Simulation summary

With CCSD(T)//ωB97X-D3(BJ), we obtain for the gas-phase dissociative ionization e⁻ + SiMe2(OMe) → SiMe2⁺ + OCH3 + 2 e⁻ (remark: not checked against measurements) an E_th (thermochemical, 0 K) of 11.62 eV.
Calculations on the gas-phase electron-impact dissociative ionization RuFCl + e⁻ → F⁺ + RuCl + 2e⁻ with r2SCAN-D4//ωB97X-D3(BJ) (remark: not checked against measurements) yield an E_th (thermochemical, 0 K) of 22.65 eV.
With r2SCAN-D4//ωB97X-D3(BJ), we obtain for the gas-phase dissociative ionization e⁻ + AlH(OMe)2 → Al(OMe)2 + H⁺ + 2 e⁻ (remark: not checked against measurements) an E_th (thermochemical, 0 K) of 17.09 eV.
Calculations on the gas-phase dissociative ionization e⁻ + IrHF → IrH⁺ + F + 2 e⁻ with B2GP-PLYP-D3(BJ)//ωB97X-D3(BJ) (remark: not checked against measurements; a ground state's spin is unsure) yield an E_th (thermochemical, 0 K) of 12.68 eV.
With CCSD(T)//ωB97X-D3(BJ), we obtain for the gas-phase ion-pair formation e⁻ + WOS → WS⁺ + O⁻ + e⁻ (remark: not checked against measurements; some of this molecule's thresholds have a large triples correction; a ground state's spin is unsure) an E_th (thermochemical, 0 K) of 13.11 eV.
With r2SCAN-D4//ωB97X-D3(BJ), we obtain for the gas-phase dissociative ionization e⁻ + Te(NH2)(NEtMe) → Te(NEtMe) + NH2⁺ + 2 e⁻ (remark: not checked against measurements) an E_th (thermochemical, 0 K) of 13.08 eV.
With r2SCAN-D4//ωB97X-D3(BJ), we obtain for the gas-phase dissociative electron attachment e⁻ + FeCl2(CO) → FeCl(CO)⁻ + Cl (remark: not checked against measurements) an E_th (thermochemical, 0 K) of 1.90 eV.
With PBE0-D3(BJ)//ωB97X-D3(BJ), we obtain for the gas-phase dissociative electron attachment e⁻ + SeH(tBu) → SeH + tBu⁻ (remark: not checked against measurements) an E_th (thermochemical, 0 K) of 2.66 eV.
With B2GP-PLYP-D3(BJ)//ωB97X-D3(BJ), we obtain for the polar dissociation of an isolated CrOF2 molecule to CrOF⁺ and F⁻ by electron impact (remark: not checked against measurements; spin-contaminated) an E_th (thermochemical, 0 K) of 11.13 eV.
With ωB97M-V//ωB97X-D3(BJ), we obtain for the gas-phase dissociative ionization e⁻ + SnMe3(CH2tBu) → SnMe2(CH2tBu)⁺ + CH3 + 2 e⁻ (remark: not checked against measurements) an E_th (thermochemical, 0 K) of 9.01 eV.
With CCSD(T)//ωB97X-D3(BJ), we obtain for the gas-phase ion-pair formation e⁻ + ZrCl3(NH2) → ZrCl3⁺ + NH2⁻ + e⁻ (remark: not checked against measurements) an E_th (thermochemical, 0 K) of 11.43 eV.
With B2GP-PLYP-D3(BJ)//ωB97X-D3(BJ), we obtain for the gas-phase electron-impact dissociative ionization TaCl5(AsH3) + e⁻ → Cl⁺ + TaCl4(AsH3) + 2e⁻ (remark: not checked against measurements) an E_th (thermochemical, 0 K) of 16.67 eV.